DFT results

DFT-HSE06 run on a Si vacancy near the interface of SiO2 on Si0.75Ge0.25(110) strained to Si, 4.7 Å into the Si0.75Ge0.25 from interface 1, at a site bonded to 1 Ge + 3 Si (remark: one site in one model; this method missed its lab check) finished: thermodynamic charge transition level ε(0/-1) referenced to the Si0.75Ge0.25 valence band maximum = 0.64 eV, (0/-1) charge transition level below the CBM of Si0.75Ge0.25 = 0.26 eV, thermodynamic transition level ε(0/-1) relative to the valence band maximum of amorphous SiO2 = 4.46 eV, trap level (0/-1) below E_C of a-SiO2 = 3.02 eV, thermodynamic charge transition level ε(-1/-2) referenced to the Si0.75Ge0.25 valence band maximum = 0.85 eV, (-1/-2) charge transition level below the CBM of Si0.75Ge0.25 = 0.05 eV
DFT-r2SCAN run on Si vacancy with added 2 H near the interface of pseudomorphic Si0.75Ge0.25 on Si(001), 3.4 Å deep in Si0.75Ge0.25, measured from interface 1 (remark: one site in one model; one charge is only metastable; the same calculation in HSE06 missed its lab check) finished: thermodynamic charge transition level ε(-1/-2) referenced to the Si0.75Ge0.25 valence band maximum = 0.81 eV